Calculated properties

Q: What does GGA-PBEsol give for a (100)-oriented film of ScCoC₂ (film thickness ~12 Å)?
A: The a is 3.326 Å, the unit-cell parameter b is 7.104 Å, the average nearest-neighbour interatomic distance is 1.737 Å and the distance between the outermost atomic planes is 10.03 Å.

Task: estimate the r²SCAN result for a (10-10) film of Nb2RuAl3 (about 13 Å thick (on the ordered crystal's own axes)).
Answer: DOS within ~0.2 eV of E_F 0.609 states/eV per atom